{"formula": "PdSeS", "sg": "P212121", "case": "scheme: MBD-FI, parts: layers", "xc": "HSE06+MBD-FI", "exfoliation energy at the HSE06+MBD-FI level [meV/Å²]": 22.6}